Simulation summary

1. α-Al2O3 (R-3c), Y atom occupying an Al lattice site, isotropic average, with 1e20 neutral defects per cm³: PBEsol (partly with r2SCAN force constants) + T-matrix and Boltzmann transport (remark: the same calculation in r2SCAN missed its lab check) lattice thermal conductivity κL at 300 K for a boundary mean free path of 20 nm 10.4 W m⁻¹ K⁻¹, lattice thermal conductivity κL at 300 K for a boundary mean free path of 100 nm 15.7 W m⁻¹ K⁻¹, lattice thermal conductivity κL at 300 K for a boundary mean free path of 1000 nm 22.0 W m⁻¹ K⁻¹
2. O-site vacancy in 1:5 In:Ga amorphous oxide (cation atomic ratio), O site coordinated to 3 Ga, mean of 15 sites: hybrid DFT (HSE06) (remark: a learned potential made the glass; not checked against measurements; the RPA puts such levels lower in energy) (0/2+) thermodynamic transition level below the conduction band edge 0.12 eV
3. amorphous indium-zinc oxide (1:1 In:Zn), O atom (bonded to 3 In and 1 Zn; 3.63 Å from the defect) at interstitial H (charge +1; as a hydroxyl; nearest metals Zn at 2.3 Å, Zn at 2.5 Å, In at 2.7 Å, Zn at 2.7 Å and In at 2.9 Å): LAK on r2SCAN geometries (remark: such values missed their lab check; a learned potential made the glass; includes a lasting rearrangement of the glass) ¹⁷O quadrupolar coupling constant C_Q 2.41 MHz
4. isolated neutral H–Hg atom pair, lowest state found, referenced to the free atoms: scalar-relativistic LDA (remark: not checked against measurements) E_int at R = 0.3 Å 538.3 eV, E_int at R = 0.35 Å 372.4 eV, E_int at R = 0.4 Å 264.2 eV, E_int at R = 0.45 Å 190.8 eV, E_int at R = 0.5 Å 139.7 eV, E_int at R = 0.6 Å 77.75 eV
5. H-covered Si(001)-2×1 with unrebonded SB steps, reaction H* + H* → H2(g) (recombinative desorption) at two neighbouring atoms of a step's edge (Ge-H and Ge-H), 4.73 nm² cell: rev-vdW-DF2//r2SCAN+rVV10 (remark: not checked against measurements; a state with two lone dangling bonds may have a lower, spin-polarized form) energy of reaction to the adsorbed products (desorption not included) 1.53 eV
6. aqueous equilibrium [Hf(OH)2(H2O)6]²⁺ + Cl⁻ + H⁺ ⇌ [HfCl(OH)(H2O)6]²⁺ + H2O: ωB97M-V/SMD//B3LYP-D4 with 12 explicit outer waters plus a DLPNO-CCSD(T) correction found without them (remark: not checked against measurements, and ωB97M-V/SMD's mean absolute error on binding constants is 1.8 log units) log K at 25 °C 0.4
7. TaSi2 (P6_222), Si self-interstitial, non-split, open-site interstitial, lowest E_f of those found: PBEsol + dilute-defect thermodynamics with r2SCAN vibrations (remark: not checked against measurements) log10 of the equilibrium defect site fraction (per lattice site) at 400 °C, on-stoichiometry -30.1, log10 ceq (per lattice site) at 400 °C, Si-rich by 0.2 at.% -23.7, log10 ceq (per lattice site) at 400 °C, Ta-rich by 0.2 at.% -36.7
8. reaction Ta(N(CH3)2)(NH)* → Ta(HN(CH3)2)N* on N-terminated ε-TaN(10-11): rev-vdW-DF2 N-H separation at the saddle point for the dissociating bond 1.30 Å, d(N–H) at the transition state for the incipient bond 1.37 Å, magnitude of the TS imaginary frequency with the slab atoms held fixed 1419 1/cm, net Bader charge of the adsorbate at the transition state 0.03 e, ΔE_ZPE‡ for the forward reaction -0.11 eV